According to r2SCAN, orthorhombic La$_3$BC$_2$Br$_2$ [Pnma, orthorhombic] has a reflectance (λ = 450 nm) of 20 %, a reflectance (λ = 550 nm) of 21 %, a reflectance (λ = 633 nm) of 19 % and a reflectance (λ = 650 nm) of 22 %.

At the r2SCAN+U level, rhombohedral Ce$_6$TaO$_{12}$ [R-3, rhombohedral] shows a formation energy per atom of -3.79 eV atom⁻¹.